formula & symmetry & case & method & remark & result \\
\hline
ordered Nb$_{0.5}$Ta$_{0.5}$CrC$_2$ & R$\bar{3}$m & - & DFT (PBEsol) & - & V/N 9.8 Å^3/atom \\
MoRu$_6$Co$_3$ & P3m1 & +3% biaxial strain in the (10-10) plane & r2SCAN meta-GGA & doubtful: the cells may differ in a second way, such as a distortion that only some of them made, so their differences needn't come from the stated change & total magnetic moment per atom 0.59 μ_B/atom \\
C$_{16}$H$_8$Se$_3$ & P2$_1$2$_1$2$_1$ & - & SevenNet-l3i5+D3(BJ) (machine-learned potential) & - & V/N 11.1 Å^3/atom \\
Ti3TaNb2GeSi2 & Cm & - & HSE06 hybrid DFT & - & density of states within about 0.4 eV of the Fermi energy 0.557 states/eV per atom \\
NaP3O8 & C2/m & - & SCAN+rVV10 & - & strong-absorption onset (α = 10 μm⁻¹) 7.215 eV; spectral reflectance at 589 nm 6.197 %; refractive index at 589 nm 1.663; k at 589 nm 0.000; refractive index at 193 nm 1.880; k at 193 nm 0.049 \\
ZrPtSi$_3$ & P2/m & - & r2SCAN+rVV10 & - & density of states within about 0.2 eV of the Fermi energy 0.241 states/eV per atom \\
HgPbZn2S3Se & Cm & - & PET-OMat-S (machine-learned potential) & - & V/N 27.0 Å^3/atom \\
ordered PbMg$_{0.5}$Zn$_{0.5}$Se$_2$ & Pmmm & - & OFR2 & - & density of states within about 0.2 eV of the Fermi energy 0.154 states/eV per atom \\